DFT results

With r2SCAN, we obtain for Sc5C3As (space group C2/m) a volume of 15.5 Å³/atom.

With r2SCAN, we obtain for tetragonal Mg$_{2}$ZrCr (space group No. 129) a volume of 20.3 Å³/atom.

With r2SCAN, we obtain for hexagonal Ti$_{8}$C$_{3}$N (space group No. 186) a volume of 13.0 Å³/atom.

With r2SCAN+rVV10, we obtain for LaInSe3 (space group Pnma) a volume of 28.1 Å³/atom.

Calculations on orthorhombic SrY$_{2}$NiO$_{5}$ (space group No. 62) with r2SCAN+U yield a volume of 13.5 Å³/atom.

Calculations on NaCaNi2Ti8N12 (space group C2/m) with r2SCAN yield a volume of 10.3 Å³/atom.

Calculations on rhombohedral Y$_{8}$Ti$_{5}$Tc$_{3}$O$_{28}$ (space group No. 166) with r2SCAN+U yield a volume of 11.9 Å³/atom.

With r2SCAN, we obtain for cubic Ca$_{6}$TcO$_{8}$ (space group No. 225) a volume of 14.1 Å³/atom.